DFT results

crystal & space group & functional & energy relative to the composition-weighted average of CaAgP and CaAgAs in their P$\bar{6}$2m forms [meV/atom] \\
\hline
Ca3Ag3As2P & P-62c & DFT-PBEsol & 1.196 \\